{"compound": "monoclinic Cu₂NiO₂", "space_group": "C2/c, monoclinic", "system": "spins up-down-up-down", "method": "PBEsol+U", "largest spin moment on one atom [μB]": 1.614, "energy relative to the parallel start [meV per Ni atom]": 12.34}